When Sb incorporated on the S sublattice (SbS) in a sheet of Pt$_3$SSe$_5$ (on 1 of 4 sublattice sites) is calculated with PBEsol, the M$_{tot}$ per cell is 1 Bohr magnetons and the largest atomic spin magnetic moment is 0.071 Bohr magnetons.